## hafnium iron boride HfFe4B4 (#137)
DFT (r2SCAN) results
formation energy from the elements: -0.29 eV/atom

## CdSbO2Cl (P21/m)
DFT (r2SCAN) results
formation energy from the elements: -1.43 eV/atom

## cesium lead mercury chloride Cs3PbHg2Cl9 (#164)
r2SCAN+rVV10 results
formation energy from the elements: -1.61 eV/atom

## La-Pt-Zn-Ga compound LaPt2ZnGa (#119)
DFT (r2SCAN) results
formation energy from the elements: -0.96 eV/atom

## rubidium lead copper chloride Rb3Pb2CuCl9 (#164)
r2SCAN+rVV10 results
formation energy from the elements: -1.63 eV/atom

## lithium niobium oxide LiNb5O8 (#14)
DFT (r2SCAN) results
formation energy from the elements: -2.47 eV/atom

## C9H11N3O4 (#4)
r2SCAN+rVV10 results
formation energy from the elements: -0.40 eV/atom

## TbTeI (#59)
r2SCAN+rVV10 results
formation energy from the elements: -1.65 eV/atom